Calculated properties

Sc4FeZn3 (P4/mmm) / PBEsol+DMFT / theoretical bandgap energy 0.0 eV
monoclinic CsHS (cesium hydrosulfide) (P2₁/m) / vdW-DF2 / CBM effective mass 0.38 m0
orthorhombic IrRuRh₄Ni₂Al₈ (Imm2) / SOGGA / density of states N(E) averaged over approximately E_F ± 0.4 eV 0.373 states/eV per atom
cubic MoCr₄In intermetallic (F4̄3m) / r²SCAN / mass density 8.644 g/cm³ / nearest-neighbor distance averaged over all atoms 2.557 angstrom / lattice parameter a 6.852 angstrom / average distance from the In site to its 16 nearest neighbors 2.873 angstrom
trigonal calcium potassium selenide (CaK₂Se₂) (P3̄m1) / HSE / theoretical E_g^dir 3.079 eV / hole eff. mass (directional harmonic avg.) 2.346 m0
V3PO7 (R3m), spins parallel / GGA-PBEsol / magnetization M 0.5 Bohr magnetons per atom
trigonal ordered Ga₀.₆₂₅Al₀.₃₇₅Se₀.₈₇₅S₀.₁₂₅ (P3m1), at 0.5 GPa / MACE-MPA-0+D3(BJ) (machine-learned potential) / volume 24 Å^3/atom
rhombohedral ordered Mg₀.₈Cd₀.₂Se₀.₄Te₀.₆ (R3m) / PET-OMat-S (machine-learned potential) / E_form -0.9 eV/atom